Calculated properties

We ran r2SCAN+rVV10 on a shorted capacitor of polar (Pca21) Hf0.5Zr0.5O2 (001) between Ti-ended TiN(111) electrodes (8 cation planes thick, ordered alloy, rock-salt TiN strained to fit the film, abrupt single-domain model, polarization counted from cubic fluorite, with Zr in place of all the outermost cations at its top interface, polarized toward the top interface, at the interface that the polarization points away from) (remark: not checked against measurements) and found that its surface density of contacts between the film's O and the electrode's Ti is 22.7 per nm², its d_min(O_film–Ti_electrode) is 2.07 Å, its interatomic distance averaged over O(film)···Ti(electrode) contacts is 2.16 Å, its surface density of contacts between the film's Zr and the electrode's Ti is 13.9 per nm², its d_min(Zr_film–Ti_electrode) is 2.89 Å and its interatomic distance averaged over Zr(film)···Ti(electrode) contacts is 3.46 Å.